[PBE] ScAl2GaO6 (space group R3): formation energy = -2.8 eV per atom